DFT results

| formula | symmetry | case | method | result |
|---|---|---|---|---|
| scheelite-type GeO4U | - | neutral Ge-site vacancy, 24-atom host supercell | DFT-PBEsol | calculated widest band gap in the vicinity of the Fermi level 2.155 eV; calculated highest occupied to lowest unoccupied eigenvalue gap 0.000 eV |
| H2S2SeTh2 | R-3m | 2D sheet, number of layers: 3 | TASK | effective mass of electrons 0.83 m₀ |